Simulation summary

When TaPt2S3Se3 in P3m1 (-1.6% uniaxial strain along [1-100]) is calculated with HSE12s, the density of states within about 0.2 eV of the Fermi level is 0.194 states/eV per atom.
When Na$_2$SnF$_6$ in P$\bar{3}$1m, No. 162 is calculated with rMS-RPBEl, the calculated band gap is 5.6 eV.
We ran r2SCAN meta-GGA on Ba$_2$Sr$_3$CaO$_6$ in C2/m, No. 12 and found that its density is 5.189 g/cm³, its mean distance to the nearest neighbour is 2.522 Å, its lattice constant a is 11.68 Å, its lattice constant b is 5.252 Å, its lattice constant c is 7.406 Å and its β of the conventional cell is 108.5 °.
We ran HISS on In$_2$PSb in R3m, No. 160 and found that its calculated smallest direct gap is 0.256 eV.
When Si$_3$GeO$_8$ in Pmmm, No. 47 is calculated with GGA-PBEsol, the lowest optical phonon at the zone centre (negative if imaginary) is 191.8 cm⁻¹.
When Pb$_4$ZnS$_5$ in I4, No. 79 (on the lattice of Pb4CdS5) is calculated with HSE06 hybrid DFT, the calculated smallest direct gap is 1.871 eV.
We ran DFT-LDA on KRbAl2Te4 in P2/m and found that its calculated band gap is 1.5 eV.
When Al$_2$NP in R3m, No. 160 is calculated with SevenNet-l3i5 (machine-learned potential), the shear modulus (Hill average) is 35.98 GPa, the Young's modulus (Hill average) is 96.29 GPa, the elastic constant C11 is 166.4 GPa, the elastic constant C12 is 83.83 GPa, the elastic constant C13 is 53.79 GPa and the elastic constant C33 is 177.7 GPa.
When KB$_2$SbO$_6$ in R$\bar{3}$, No. 148 is calculated with GGA-PBEsol, the bulk modulus is 61 GPa.
When Ba$_2$Au in P$\bar{3}$m1, No. 164 is calculated with r2SCAN+SOC, the volume is 50 Å³/atom.
When Al7P2As3Sb2 in R3m is calculated with HSE06 hybrid DFT, the calculated smallest direct gap is 1.364 eV and the hole mass (harmonic mean over directions) is 0.289 m_e.
When HgZnS$_2$ in R3m, No. 160 is calculated with GGA-PBEsol, the lowest optical phonon at the zone centre (negative if imaginary) is 38.39 cm⁻¹, the mean lattice thermal conductivity at 300 K is 2.413 W/(m K), the lattice thermal conductivity across the c axis at 300 K is 2.728 W/(m K) and the mean lattice thermal conductivity at 300 K with a single isotope of each element is 2.455 W/(m K).
When LaPdZn$_2$Al in Imm2, No. 44 is calculated with r2SCAN+D3(BJ), the formation energy is -0.6 eV/atom.
When Ta$_3$Ge$_5$As in C2, No. 5 is calculated with PET-OMat-S (machine-learned potential), the shear modulus (Hill average) is 83.07 GPa, the Young's modulus (Hill average) is 210.2 GPa, the highest zone-centre vibration of the computed cell is 236.1 cm⁻¹, the energy of mixing from TaGe2 and TaAs2 in the P6222 structure is 1.200 meV/atom, the Poisson's ratio (Hill average) is 0.265 and the longitudinal speed of sound in a polycrystal is 4.878 km/s.
When Pd$_2$CuAl in Fmmm, No. 69 is calculated with r2SCAN meta-GGA, the density of states within about 0.4 eV of the Fermi level is 0.253 states/eV per atom.
When MgScNiCu in F$\bar{4}$3m, No. 216 is calculated with HLE17, the calculated band gap is 0.0 eV.